Formula, System, Functional, Remark, Result
gaseous Mg(tBu)Cl, name: (tert-butyl)chloromagnesium, ωB97X-D3(BJ), -, E_ZPE 3.317 eV
"SiO₂ (amorphous, Si:OH = 6:1, model formula Si₃₆O₇₅H₆)", "one Xe atom, transition state with closest guest–host pair Xe···H at 2.69 Å, in one cell's bottleneck centred 1.1 Å from the nearest atom of the glass without the guest", r²SCAN+rVV10, the glass is a bond-switching model, Bader charge on Xe 0.06 e; Δr_max of the host atoms 3.22 Å; strain energy of the glass network 1.07 eV
N on O's site in amorphous In-Ga-Zn oxide (In:Ga:Zn = 3:1:1), "at an O site originally bonded to Zn at 2.00 Å, Zn at 2.06 Å, In at 2.12 Å, In at 2.21 Å, Fermi level at the conduction band minimum, against ½N2 and ½O2", HISS, "a learned potential made the glass; not checked against measurements, and a related check on crystals missed; a single hole may be bound too weakly; one site in one model", "defect formation energy, q = 0 4.96 eV"
"As dangling bond (backed by one As, one Ga and one In) with added OH near the interface of Al2O3 on As-terminated In0.5Ga0.5As(001)", "d = 0.9 Å into In₀.₅Ga₀.₅As, interface 1: upper As-term. In₀.₅Ga₀.₅As(001)/Al₂O₃", TASK, one site in one model; one charge is only metastable; a lower structure may be missing; the passivant also bonds to other atoms; the passivant doesn't stay bonded at the defect; the defect moves or rebonds away from this site; a nearby site is lower; a lower state of another sort isn't counted; the same calculation in HSE06 missed its lab check, 0/-1 trap level above the In₀.₅Ga₀.₅As valence band edge -0.51 eV
amorphous Ga₂O₃, "Ga atom (bonded to 4 O; 2.46 Å from the defect) at interstitial H (charge +1; as a hydroxyl; nearest metals Ga at 2.4 Å, Ga at 2.5 Å, Ga at 2.8 Å, Ga at 3.3 Å and Ga at 3.3 Å)", LAK on r²SCAN geometries, such values missed their lab check; a learned potential made the glass; includes a lasting rearrangement of the glass, C_Q(⁷¹Ga) -27.6 MHz
cubic BN, "Coᵢ migration, path: the lowest for long-range travel, charge 0", r2SCAN meta-GGA, a rival form or path lies close; not checked against measurements, "activation energy for migration under hydrostatic strain, volume change -1.5% 0.794 eV; activation energy for migration under hydrostatic strain, volume change +1.5% 0.864 eV; migration energy at -2% biaxial strain in the (001) plane for the most favorable orientation 0.684 eV; migration energy at +2% biaxial strain in the (001) plane for the most favorable orientation 0.856 eV; lowest migration barrier over all orientations with uniaxial stress along [110] giving -1% strain 0.749 eV"
bare (111) face of platinum, "reaction Ru(tmm)(CO)3 → C7H5O3Ru* + H* (by C-H scission; Ru(tmm)(CO)3 = tricarbonyl(trimethylenemethane)ruthenium) at a full inhibitor layer of aniline (bound by aniline → aniline*; 1.8 per nm²), 1.67 nm² of surface per supercell", optB88-vdW//r²SCAN+rVV10, "not checked against measurements; the inhibitors move aside, over an unknown barrier; the top may be a constrained point on the way into the layer", "transition-state energy relative to the separated reactants -0.03 eV; E_TS(inhibited) − E_TS(uninhibited), each at its best site 2.18 eV"
"F-transfer step from adsorbed CFO to the Ir(211) surface, CFO* → CO* + F*", -, rev-vdW-DF2, this method missed its lab check; the saddle is mainly another motion than the bond's breaking, activation energy from the adsorbed reactant 0.54 eV